According to r²SCAN+rVV10, a-Si$_{0.82}$Y$_{0.18}$O$_{0.975}$N$_{0.623}$ (remark: a learned potential made the glass) has a ⟨Z*⟩ of N of -2.27 e, a ⟨Z*⟩ of O of -1.92 e, a ⟨Z*⟩ of Si of 3.21 e and a ⟨Z*⟩ of Y of 3.65 e.

According to r²SCAN+rVV10, a-(BaO)$_{0.485}$(Al$_{2}$O$_{3}$)$_{0.212}$(HfO$_{2}$)$_{0.303}$ (remark: a learned potential made the glass) has a ⟨Z*⟩ of Al of 2.57 e, a ⟨Z*⟩ of Ba of 2.67 e, a ⟨Z*⟩ of Hf of 4.24 e and a ⟨Z*⟩ of O of -2.12 e.

At the r²SCAN+rVV10 level, amorphous In55Ga45 oxide (remark: a learned potential made the glass) shows a ⟨Z*⟩ of Ga of 2.99 e, a ⟨Z*⟩ of In of 3.28 e and a ⟨Z*⟩ of O of -2.10 e.

According to r²SCAN+rVV10, a-(Ga$_{2}$O$_{3}$)$_{0.587}$(SnO$_{2}$)$_{0.413}$ (remark: a learned potential made the glass) has a ⟨Z*⟩ of Ga of 3.02 e, a ⟨Z*⟩ of O of -2.02 e and a ⟨Z*⟩ of Sn of 4.04 e.

According to r²SCAN+rVV10, a-Ge$_{21}$S$_{79}$ (remark: a learned potential made the glass) has a ⟨Z*⟩ of Ge of 2.39 e and a ⟨Z*⟩ of S of -0.64 e.

According to r²SCAN+rVV10, amorphous B37H32N31 at 2.618 g/cm³ (remark: a learned potential made the glass; the glass is under strong stress) has a ⟨Z*⟩ of B of 1.59 e, a ⟨Z*⟩ of H of 0.07 e and a ⟨Z*⟩ of N of -1.95 e.

According to r²SCAN+rVV10, a-Ge$_{20}$Sb$_{15}$Te$_{37}$Se$_{28}$ (remark: a learned potential made the glass) has a ⟨Z*⟩ of Ge of 2.45 e, a ⟨Z*⟩ of Sb of 3.11 e, a ⟨Z*⟩ of Se of -1.89 e and a ⟨Z*⟩ of Te of -1.20 e.

At the r²SCAN+rVV10 level, a-(SnO$_{2}$)$_{0.66}$(SiO$_{2}$)$_{0.2}$(MgO)$_{0.14}$ (remark: a learned potential made the glass) shows a ⟨Z*⟩ of Mg of 2.16 e, a ⟨Z*⟩ of O of -1.94 e, a ⟨Z*⟩ of Si of 3.37 e and a ⟨Z*⟩ of Sn of 3.98 e.

According to r²SCAN+rVV10, a-Hf$_{0.8}$Zr$_{0.2}$O$_{0.8}$N$_{0.8}$ (remark: a learned potential made the glass) has a ⟨Z*⟩ of Hf of 4.94 e, a ⟨Z*⟩ of N of -3.40 e, a ⟨Z*⟩ of O of -2.78 e and a ⟨Z*⟩ of Zr of 5.01 e.

At the r²SCAN+rVV10 level, a-(Nb$_{2}$O$_{5}$)$_{0.418}$(TiO$_{2}$)$_{0.255}$(BaO)$_{0.184}$(SiO$_{2}$)$_{0.142}$ (remark: a learned potential made the glass) shows a ⟨Z*⟩ of Ba of 2.96 e, a ⟨Z*⟩ of Nb of 5.89 e, a ⟨Z*⟩ of O of -2.38 e, a ⟨Z*⟩ of Si of 3.95 e and a ⟨Z*⟩ of Ti of 4.94 e.

At the r²SCAN+rVV10 level, amorphous Al55Si45 oxide (remark: a learned potential made the glass) shows a ⟨Z*⟩ of Al of 2.72 e, a ⟨Z*⟩ of O of -1.70 e and a ⟨Z*⟩ of Si of 3.18 e.

At the r²SCAN+rVV10 level, a-(Al$_{2}$O$_{3}$)$_{0.538}$(ZrO$_{2}$)$_{0.185}$(BaO)$_{0.169}$(SiO$_{2}$)$_{0.108}$ (remark: a learned potential made the glass) shows a ⟨Z*⟩ of Al of 2.73 e, a ⟨Z*⟩ of Ba of 2.70 e, a ⟨Z*⟩ of O of -1.93 e, a ⟨Z*⟩ of Si of 3.14 e and a ⟨Z*⟩ of Zr of 4.45 e.

At the r²SCAN+rVV10 level, a-(ZnO)$_{0.706}$(In$_{2}$O$_{3}$)$_{0.176}$(WO$_{3}$)$_{0.118}$ (remark: a learned potential made the glass) shows a ⟨Z*⟩ of In of 3.27 e, a ⟨Z*⟩ of O of -2.11 e, a ⟨Z*⟩ of W of 5.84 e and a ⟨Z*⟩ of Zn of 2.16 e.

According to r²SCAN+rVV10, a-(La$_{2}$O$_{3}$)$_{0.439}$(TiO$_{2}$)$_{0.561}$ (remark: a learned potential made the glass) has a ⟨Z*⟩ of La of 4.25 e, a ⟨Z*⟩ of O of -2.53 e and a ⟨Z*⟩ of Ti of 4.33 e.

At the r²SCAN+rVV10 level, amorphous Si23Se77 (remark: a learned potential made the glass) shows a ⟨Z*⟩ of Se of -0.67 e and a ⟨Z*⟩ of Si of 2.24 e.

At the r²SCAN+rVV10 level, amorphous Ge23Sb11Se66 (remark: a learned potential made the glass) shows a ⟨Z*⟩ of Ge of 2.43 e, a ⟨Z*⟩ of Sb of 2.52 e and a ⟨Z*⟩ of Se of -1.29 e.

At the r²SCAN+rVV10 level, a-Si$_{0.81}$Al$_{0.1}$B$_{0.09}$O$_{0.346}$N$_{1.039}$ (remark: a learned potential made the glass) shows a ⟨Z*⟩ of Al of 2.77 e, a ⟨Z*⟩ of B of 2.10 e, a ⟨Z*⟩ of N of -2.34 e, a ⟨Z*⟩ of O of -2.00 e and a ⟨Z*⟩ of Si of 3.28 e.

At the r²SCAN+rVV10 level, a-(In$_{2}$O$_{3}$)$_{0.301}$(SnO$_{2}$)$_{0.529}$(Ga$_{2}$O$_{3}$)$_{0.169}$ (remark: a learned potential made the glass) shows a ⟨Z*⟩ of Ga of 3.02 e, a ⟨Z*⟩ of In of 3.34 e, a ⟨Z*⟩ of O of -2.08 e and a ⟨Z*⟩ of Sn of 4.00 e.

At the r²SCAN+rVV10 level, a-(SnO$_{2}$)$_{0.6}$(MgO)$_{0.24}$(GeO$_{2}$)$_{0.16}$ (remark: a learned potential made the glass) shows a ⟨Z*⟩ of Ge of 3.51 e, a ⟨Z*⟩ of Mg of 2.17 e, a ⟨Z*⟩ of O of -1.98 e and a ⟨Z*⟩ of Sn of 4.00 e.

At the r²SCAN+rVV10 level, a-Si$_{20}$Te$_{80}$ (at.%) (remark: a learned potential made the glass) shows a ⟨Z*⟩ of Si of 1.92 e and a ⟨Z*⟩ of Te of -0.48 e.

According to r²SCAN+rVV10, a-Si$_{46}$C$_{25}$N$_{19}$H$_{10}$ (at.%, 2.580 g/cm3) (remark: a learned potential made the glass) has a ⟨Z*⟩ of C of -2.52 e, a ⟨Z*⟩ of H of -0.53 e, a ⟨Z*⟩ of N of -2.82 e and a ⟨Z*⟩ of Si of 2.66 e.

At the r²SCAN+rVV10 level, a-(In$_{2}$O$_{3}$)$_{0.472}$(ZnO)$_{0.425}$(Ga$_{2}$O$_{3}$)$_{0.102}$ (remark: a learned potential made the glass) shows a ⟨Z*⟩ of Ga of 2.89 e, a ⟨Z*⟩ of In of 3.21 e, a ⟨Z*⟩ of O of -2.11 e and a ⟨Z*⟩ of Zn of 2.14 e.

According to r²SCAN+rVV10, amorphous Si40Al31Hf29 oxynitride with 26% N (remark: a learned potential made the glass) has a ⟨Z*⟩ of Al of 2.86 e, a ⟨Z*⟩ of Hf of 4.39 e, a ⟨Z*⟩ of N of -2.41 e, a ⟨Z*⟩ of O of -2.03 e and a ⟨Z*⟩ of Si of 3.29 e.

According to r²SCAN+rVV10, a-Hf$_{0.68}$Si$_{0.32}$O$_{1.405}$N$_{0.396}$ (remark: a learned potential made the glass) has a ⟨Z*⟩ of Hf of 4.76 e, a ⟨Z*⟩ of N of -2.78 e, a ⟨Z*⟩ of O of -2.31 e and a ⟨Z*⟩ of Si of 3.47 e.

At the r²SCAN+rVV10 level, amorphous Sb26Ge12S49Se13 (remark: a learned potential made the glass) shows a ⟨Z*⟩ of Ge of 2.75 e, a ⟨Z*⟩ of S of -1.79 e, a ⟨Z*⟩ of Sb of 2.93 e and a ⟨Z*⟩ of Se of -1.62 e.

At the r²SCAN+rVV10 level, a-Si$_{0.68}$Al$_{0.32}$O$_{0.754}$N$_{0.724}$ (remark: a learned potential made the glass) shows a ⟨Z*⟩ of Al of 2.83 e, a ⟨Z*⟩ of N of -2.24 e, a ⟨Z*⟩ of O of -1.93 e and a ⟨Z*⟩ of Si of 3.19 e.

According to r²SCAN+rVV10, a-Si$_{0.61}$Al$_{0.39}$O$_{1.182}$N$_{0.415}$ (remark: a learned potential made the glass) has a ⟨Z*⟩ of Al of 2.79 e, a ⟨Z*⟩ of N of -2.14 e, a ⟨Z*⟩ of O of -1.83 e and a ⟨Z*⟩ of Si of 3.21 e.

At the r²SCAN+rVV10 level, amorphous Ta82Ti18 oxide (remark: a learned potential made the glass) shows a ⟨Z*⟩ of O of -2.52 e, a ⟨Z*⟩ of Ta of 6.28 e and a ⟨Z*⟩ of Ti of 5.16 e.

At the r²SCAN+rVV10 level, a-(SnO$_{2}$)$_{0.658}$(Ga$_{2}$O$_{3}$)$_{0.268}$(In$_{2}$O$_{3}$)$_{0.074}$ (remark: a learned potential made the glass) shows a ⟨Z*⟩ of Ga of 3.06 e, a ⟨Z*⟩ of In of 3.35 e, a ⟨Z*⟩ of O of -2.06 e and a ⟨Z*⟩ of Sn of 4.05 e.

According to r²SCAN+rVV10, a-(Al$_{2}$O$_{3}$)$_{0.613}$(TiO$_{2}$)$_{0.387}$ (remark: a learned potential made the glass) has a ⟨Z*⟩ of Al of 2.94 e, a ⟨Z*⟩ of O of -2.02 e and a ⟨Z*⟩ of Ti of 4.29 e.

At the r²SCAN+rVV10 level, a-Sn$_{5}$Ge$_{38}$Se$_{57}$ (remark: a learned potential made the glass) shows a ⟨Z*⟩ of Ge of 2.29 e, a ⟨Z*⟩ of Se of -1.81 e and a ⟨Z*⟩ of Sn of 3.18 e.

At the r²SCAN+rVV10 level, a-B$_{48}$N$_{44}$H$_{8}$ (at.%, 2.924 g/cm3) (remark: a learned potential made the glass) shows a ⟨Z*⟩ of B of 1.86 e, a ⟨Z*⟩ of H of 0.24 e and a ⟨Z*⟩ of N of -2.08 e.